Computed values

r2SCAN gives O interstitial in an amorphous In-Zn mixed oxide (In:Zn = 1:1 by moles of metal) (site where the defect resides as a peroxide in charge state 0, first O coordinated by Zn (1.96, 2.09 Å), second O by Zn (2.06 Å) and In (2.13 Å), Fermi level at the conduction band minimum, relative to ½O2) (remark: a learned potential made the glass; not checked against measurements, and a related check on crystals missed; a single hole may be bound too weakly; one site in one model) an E_f (q = -1) of 0.50 eV.
RPBE//r²SCAN+rVV10 gives the reaction 1/2 H2(g) → H(surface) on H adsorbed on clean NbN(100), coverage 15.5 nm⁻² (surface unit cell of 0.78 nm²) (remark: not checked against measurements; a rebuilt layer, which a real surface needn't reach) a mean reaction energy between zero coverage and this coverage of -0.02 eV and an average ΔE of reaction over the coverage range from 10.3 per nm² to the present coverage of -0.11 eV.
PBEsol at r²SCAN's lattice gives Mg on Si's site next to vanadium (V, which isn't a vacancy) on Si's site in 4H-SiC in P63mc (4H polytype, charge -2, C1 symmetry, local vibrational mode: the 3rd highest of 4, mostly of atoms other than the defect's Mg, in a phonon gap) (remark: its lab check passed, but had no case like this) a ν_harm of 685 cm⁻¹.
rev-vdW-DF2 gives the reaction Ir(C2H4)2(acac)* → Ir(C2H4)2* + acac* on Ir(111) precovered with 2.5 acac per nm² (1.61 nm² cell, acac: acetylacetonate) (remark: this method missed its lab check on clean surfaces' barriers; the barrier may be far too high, as the path may not begin at the reactant's lowest pose) an activation barrier relative to the adsorbed reactant of 1.45 eV and a transition-state energy relative to the gas-phase reactant of 0.55 eV.
r2SCAN predicts that an In atom (bonded to 6 O at 2.12 to 2.33 Å) in amorphous In2O3 (defect-free, quenched sample 7) (remark: such values missed their lab check, which had only other elements; a learned potential made the glass) has a QCC C_Q for In-115 of -233 MHz and an electric field gradient asymmetry parameter of 0.42.
r2SCAN predicts that a Zn atom (neighbours O at 1.96, 1.99, 2.04 and 2.07 Å; nearest metal Ga at 2.62 Å; 3.15 Å from the defect) at an O vacancy holding one H (charge 0; as H on metal; the missing O was bonded to 3 In; nearest metals In at 2.0 Å, In at 2.1 Å, Ga at 2.4 Å, In at 2.6 Å and Ga at 3.1 Å) in amorphous mixed oxide of indium, gallium and zinc in the atomic proportions 2:3:1 (remark: not checked against measurements; a learned potential made the glass; it may ionize in a larger cell; the isotropic part lacks core polarization; this form is never the stable one in HSE06) has an isotropic ⁶⁷Zn hyperfine coupling constant of 52.1 MHz, a ⁶⁷Zn hyperfine tensor eigenvalue closest to zero of 41.6 MHz, a ⁶⁷Zn hyperfine tensor eigenvalue of second-largest magnitude of 48.6 MHz and a ⁶⁷Zn HFC tensor principal value of greatest magnitude of 66.1 MHz.
RPBE + harmonic transition-state theory on rescaled rev-vdW-DF2 geometries and vibrations gives C diffusion toward the surface at the Si-terminated (011) face of RhSi in the MnP-type structure (b < a < c setting, C coverage 1.3 nm⁻², lowest-energy site ≤ 2.15 Å deep → lowest-energy surface site) (remark: not checked against measurements; a lower route may have been missed) a base-10 logarithm of the rate constant in s⁻¹ at 200 °C of 7.4, a base-10 logarithm of the rate constant in s⁻¹ at 300 °C of 8.4 and a base-10 logarithm of the rate constant in s⁻¹ at 400 °C of 9.2.
HSE06 predicts that a vacant N site neighboring Al-site Be in wurtzite aluminum nitride (charge +1, spin 1/2, about Cs symmetry, nucleus: Al with 3 N at 1.84 to 1.85 Å, with the most spin, mean of 2 alike) (remark: the isotropic part lacks core polarization) has a ²⁷Al Fermi contact coupling A_iso of 91.7 MHz and a b(²⁷Al) = (A_∥ − A_iso)/2 of 15.6 MHz.
HSE06 predicts that Sn-site In neighboring Sn-site Ga in rutile stannic oxide in P42/mnm, #136 (lowest-energy configuration for each charge state) (remark: the pair may not be bound; the supercell may bias an open shell's anisotropy; not checked against measurements) has a CTL (-1/-2) referenced to the valence band edge, cell volume changed hydrostatically by -1.5% of 1.348 eV, a CTL (-1/-2) referenced to the valence band edge, cell volume changed hydrostatically by +1.5% of 1.343 eV, a (-1/-2) charge transition level above the VBM at -2% biaxial strain in the (001) plane of 1.343 eV, a (-1/-2) charge transition level above the VBM at +2% biaxial strain in the (001) plane of 1.345 eV, a (-1/-2) charge transition level above the VBM at -1% strain under uniaxial stress along [100] of 1.348 eV and a (-1/-2) charge transition level above the VBM at +1% strain under uniaxial stress along [100] of 1.349 eV.
HSE06 (relaxed in HSE06) predicts that H interstitial in an amorphous In-Sc mixed oxide (In:Sc = 5:1 by moles of metal) (E_F at the CBM, referenced to ½H2) (remark: a learned potential made the glass; not checked against measurements; some of its traps are shallow in r2SCAN, and may ionise in a larger cell) has a SD of E_form over sites (charge state -1) of 0.47 eV.
r2SCAN gives Al on Mg's site next to a vacancy of Mg in MgO in Fm-3m (in its lowest form at each charge) (remark: not checked against measurements) a lowest principal value of the defect elastic dipole, q = -1, Fermi energy at the valence-band maximum (expansion positive) of -4.1 eV, an elastic dipole tensor, middle principal component, q = -1, E_F at VBM, positive if the defect expands the lattice of -1.9 eV and a maximum principal elastic dipole, charge -1, E_F − E_VBM = 0 (positive for expansion) of -1.5 eV.
r²SCAN on r²SCAN+rVV10 geometries gives a surface Ti atom (bonded to 5 O, and to O of the adsorbate; 0.7 Å below the adsorbate-free surface's top heavy atom) beside intact adsorbed H2O on clean anatase TiO2(101) (0.86 nm⁻² coverage) a Q_Bader of Ti (ground state) of 2.30 e and a Ti Bader charge (core-hole state, incl. hole charge) of 2.10 e.